Within HSE, BaIrNiCu [R3m] (+0.8% biaxial strain in the (0001) plane) (remark: doubtful) is found to have a ⟨vF⟩ of 5.403 10⁵ m/s. BaCa2Mg [Fm-3m] was studied in LDA+SOC (remark: doubtful), where its ⟨vF⟩ equals 2.987 10⁵ m/s.